DFT results

* a-GaZnO (Ga:Zn = 1:1), O atom (bonded to 1 Ga and 2 Zn; 1.69 Å from the defect) at interstitial H (charge -1; as a hydroxyl; nearest metals Zn at 2.6 Å, Ga at 2.6 Å, Zn at 2.7 Å, Zn at 2.8 Å and Ga at 2.9 Å): r²SCAN (remark: not checked against measurements; a learned potential made the glass; metals trap two of the electrons; without the cell's charged background, about 0.2 eV higher per unit of positive charge; with the core hole its sign may differ) initial-state O 1s core-level binding energy shift relative to the O average in the defect-free film -0.24 eV, initial-state O 1s core-level binding energy shift relative to the same atom in the defect-free structure 0.15 eV
* amorphous multicomponent oxide with In, Ga and Zn cations in a mole ratio of 2:1:3, O atom (bonded to 1 In, 1 Ga and 2 Zn; 3.50 Å from the defect) at two interstitial H from a split H2 (charge 0; as one H on metal and a hydroxyl; the metals nearest to either H are Zn at 1.7 Å, Zn at 1.8 Å, Zn at 2.2 Å, In at 2.6 Å and In at 2.8 Å): r²SCAN (remark: not checked against measurements; a learned potential made the glass; with the core hole its sign may differ) initial-state O 1s core-level binding energy shift relative to the O average in the defect-free film -0.04 eV, initial-state O 1s core-level binding energy shift relative to the same atom in the defect-free structure -0.02 eV